{"compound": "rutile GeO2", "space_group": "P42/mnm", "system": "Ru on Ge's site, charge 0, spin 1, about D2h symmetry, nucleus: Ge with 6 O at 1.88 to 1.91 Å, 3.44 Å from the atom with the most spin, mean of 4 alike", "method": "HSE06", "⁷³Ge quadrupolar coupling constant [MHz]": 15.6, "EFG asymmetry (V_xx − V_yy)/V_zz": 0.38, "∫(ρ↑ − ρ↓) dV over the atom's Voronoi cell [electrons]": -0.001, "integrated s spin density inside the atomic PAW sphere [electrons]": -0.001, "p-orbital spin population in the atom's PAW sphere [electrons]": -0.001}